Computed values

r²SCAN+rVV10 gives an MFM capacitor of tetragonal (P4mm) KNbO3 (001) with its Co-terminated CoAl(001) top and bottom electrodes shorted (16 cation planes thick, ending in NbO2 below and KO above, CsCl-type CoAl strained to fit the film, abrupt single-domain model, polarized toward the top interface, reached by spontaneous reversal from the opposite polarity) (remark: not checked against measurements) an out-of-plane strain in the film's middle (relative to the bulk at the same in-plane lattice) of -0.6 % and a mean out-of-plane polar cation-anion offset in the bulk of 0.14 Å.